compound, symmetry, functional, "optical dielectric constant (real part, 633 nm)", imaginary dielectric function ε2(633 nm)
Pt3Sb2, Ibam, r2SCAN, -4.6, 21